the Boltzmann equation for a metal (on r²SCAN's electron-phonon coupling, with PBEsol's spin-orbit correction) gives tetragonal Ce-Pd-Ag compound CePd5Ag2 (space group I4/mmm) a conduction-electron mean free path at 300 K calculated with r2SCAN plus any correction for spin-orbit interaction of 28.0 nm, a phonon contribution to the electrical resistivity at 300 K at the r2SCAN level, with any spin-orbit coupling (SOC) correction included of 22.72 micro-ohm cm, a r2SCAN square-wire resistivity ρ (w = 8 nm, T = 300 K, any SOC correction included) of 37.7 micro-ohm cm, a Drude relaxation time at 300 K of 63.1 fs, a resistivity along the most resistive direction divided by that along the least resistive (r²SCAN, any spin-orbit correction included) of 2.06 and a ρph(300 K) along the best-conducting direction (r2SCAN, SOC-corrected where applicable) of 14.91 micro-ohm cm.
hybrid DFT (HSE06) gives monoclinic Cu2ZrSe3 (copper zirconium selenide) (space group C2/m) (temperature: 300) a lattice thermal conductivity along the most conductive direction at 300 K from the Boltzmann transport equation with HSE06 of 1.37 W m-1 K-1, a HSE06-BTE average κ_lat at 300 K with no isotope scattering of 1.08 W m-1 K-1, a relative weight of the four-phonon channel in the scattering of phonons that carry heat, from HSE06-based Boltzmann transport at 300 K of 22.4 %, a phonon mean free path at 50% cumulative lattice thermal conductivity at 300 K (BTE, HSE06) of 21.2 nm, a HSE06 lattice thermal conductivity in the a direction at 300 K from the phonon BTE of 1.04 W m-1 K-1 and a bb component of the lattice thermal conductivity tensor at 300 K (BTE with HSE06 force constants) of 1.37 W m-1 K-1.
DFT (r2SCAN) gives a (21-32)-oriented hexagonal La-Mn-Ni compound LaMn2Ni3 surface (space group P6/mmm) a γ_surf of 1.64 J/m².
HSE06, of the electrons alone, at long wavelengths predicts that geikielite (MgO3Ti) (space group R-3) has an optical birefringence of 0.233 and a refractive index of 2.025. In experiments on it, the refractive index is 2.19 (geikielite (hexagonal), mean index).